{"formula": "Ba6IrN", "sg": "C2/m", "xc": "r²SCAN+rVV10", "states at Fermi level [per eV per atom]": 0.56, "unenhanced Sommerfeld coefficient [mJ/(mol K²)]": 10.64}
{"formula": "PtSi3As2", "sg": "P1, triclinic", "case": "arsenic vacancy, site 1a: 0.94 0.56 0.59", "xc": "hybrid DFT (HSE06)", "remark": "further charges may be stable", "transition level above valence band (0/-1) [eV]": 0.34, "transition level below conduction band (0/-1) [eV]": 0.42}